First-principles data

Task: estimate the r2SCAN+rVV10 result for a neutral vacant Ga site in Ba2GaAl (space group #160) (28-atom supercell, referenced to the pure elements) (remark: doubtful: it includes the strain energy of another functional's geometry).
Answer: ΔE_f 2.37 eV

Q: What does PBEsol give for Fe5Co3Pd2 (space group P4/mmm)?
A: The volume is 11.9 A^3/atom.

Q: What does r2SCAN give for Bi substituting for Si in tetragonal SiS2 (space group I-42d) (1 in 16)?
A: The M_tot per cell is 1 μB and the maximum local spin moment is 0.138 μB.

Task: estimate the optB88-vdW result for a neutral vacant Sn site in V6AlSn (space group #200) (32-atom supercell, referenced to the pure elements) (remark: doubtful: it includes the strain energy of another functional's geometry).
Answer: ΔE_f 3.13 eV

Q: What does r2SCAN give for a (10-11)-oriented surface of Y4Rh2Au (space group #166) (slab thickness = 8.2 Å)?
A: The E_vac − E_F is 2.73 eV.

Q: What does r2SCAN+rVV10 give for Hg on the Sb site in CrSbSe3 (chromium antimony triselenide) (space group #62) (site fraction 1/8)?
A: The M_tot per cell is 23 μB and the maximum local spin moment is 3.046 μB.

Task: estimate the r2SCAN result for a (11-20)-oriented surface of zirconium carbosulfide MAX phase (space group #194) (slab thickness = 6.8 Å).
Answer: mean NN distance 2.321 Å, z_max − z_min of the slab's atomic positions 5.572 Å and smallest interatomic separation 2.208 Å

Task: estimate the r2SCAN result for double perovskite Sr2InSbO6.
Answer: lattice parameter a 5.737 Å, lattice parameter b 5.753 Å and c 9.930 Å

Q: What does r2SCAN+D3(BJ) give for a neutral vacant Zr site (site 2 of 2) in Zr2TiSiO8 (space group #35) (simulation box of 48 atoms)?
A: The calculated maximum bandgap in the neighbourhood of the Fermi energy is 1.660 eV and the calculated gap between the highest occupied and lowest unoccupied levels is 0.206 eV.

Task: estimate the TM result for an atomically thin sheet of CuSO4 (copper sulfate).
Answer: EA 6.47 eV

Task: estimate the rVV10 result for a (111)-oriented surface of L12 Fe3Ni (slab thickness = 8.0 Å).
Answer: E_vac − E_F 5.26 eV

Task: estimate the PBEsol result for CaZnSn (space group Cmc21).
Answer: near-Fermi-level density of states (DOS, window half-width ≈ 0.4 eV) 0.141 states/eV per atom

Q: What does r2SCAN+rVV10 give for Pb substituting for Al in Ti3Co4Al (space group P4/mmm) (1 in 4)?
A: The near-Fermi-level density of states (DOS, window half-width ≈ 0.4 eV) is 0.388 states/eV per atom, the spin polarisation in the vicinity of the Fermi level is 83.07 %, the M_tot per cell is 12.81 μB and the maximum local spin moment is 1.236 μB.

Task: estimate the MACE-MPA-0 (machine-learned potential) result for In3AlGa3P2As5 (space group #8).
Answer: volume 25.3 A^3/atom

Q: What does MGGAC give for an atomically thin sheet of BiInSb2Te6 (space group #6) (thickness of 2 layers) (remark: doubtful)?
A: The EA is 4.77 eV.

Q: What does r2SCAN give for a (110)-oriented surface of NpTe (neptunium monotelluride) (space group #225) (slab thickness = 10.8 Å) (remark: doubtful: it includes the strain energy of another functional's geometry)?
A: The surface energy γ is 0.38 J m-2.

Q: What does r2SCAN give for Y on the Sc site in a sheet of ScInS3 (site fraction 1/4) (remark: doubtful)?
A: The EA is 4.42 eV.

Task: estimate the r2SCAN result for a (100)-oriented surface of TiCu8 (space group #139) (slab thickness = 7.7 Å).
Answer: near-Fermi-level density of states (DOS, window half-width ≈ 0.2 eV) 0.578 states/eV per atom

Task: estimate the PBEsol result for Mg2Zn2SSeTe2 (space group #81).
Answer: heat of formation -0.79 eV/atom

Q: What does optB86b-vdW+SOC give for a (100)-oriented surface of NbNi8 (space group #139) (slab thickness = 3.7 Å)?
A: The magnetic moment is 0.36 Bohr magnetons per atom.

Q: What does r2SCAN give for Ta3Nb13 (space group #38)?
A: The near-Fermi-level density of states (DOS, window half-width ≈ 0.4 eV) is 1.351 states/eV per atom.

Task: estimate the HSE06 result for P on the Se site in a sheet of TeSe2 (site fraction 1/24).
Answer: calculated maximum bandgap in the neighbourhood of the Fermi energy 0.758 eV, calculated gap between the highest occupied and lowest unoccupied levels 0.191 eV, M_tot per cell 1 μB and maximum local spin moment 0.116 μB

Task: estimate the LDA result for a neutral Sn-on-Ti antisite in ZrTi2SnSe8 (space group C2/m) (36-atom cell).
Answer: near-Fermi-level density of states (DOS, window half-width ≈ 0.4 eV) 0.309 states/eV per atom

Q: What does r2SCAN give for Cu substituting for Zn (site 3 of 4) in Cd3Zn4O7 (space group Cm) (1 in 12)?
A: The lattice parameter a is 5.789 Å, the lattice parameter b is 3.342 Å, the c is 19.70 Å, the ⟨d_NN⟩ (dopant site, 4-fold coordination) is 2.000 Å and the ΔV_atom/V_atom is -0.086 %.